{"compound": "YS2", "space_group": "C2/m", "method": "TASK", "computed smallest direct gap [eV]": 2.985}
{"compound": "Hf2Se8SiZr", "space_group": "#111", "method": "HSE06", "onset of strong absorption (10 per μm) [eV]": 2.157, "reflectance at 589 nm [%]": 34.58, "refractive index at 589 nm": 3.804, "extinction coefficient at 589 nm": 0.425, "refractive index at 193 nm": 1.915, "extinction coefficient at 193 nm": 2.171}